Simulation summary

Formula  Space group  Theory  Computed gap's slope with the logarithm of the volume [eV]  Gap's slope with pressure [meV per GPa]  Computed least direct gap's slope with the logarithm of the volume [eV]
beta-MgMoO4  C2/m  r2SCAN  0.94  -10.2  0.63
Si3As4  P-43m  r2SCAN  2.40  -36.4  1.69
AlSiCN  P3m1  r2SCAN  0.15  -0.7  -8.87
ScAl2CON  R-3m  r2SCAN  -2.69  14.1  -4.05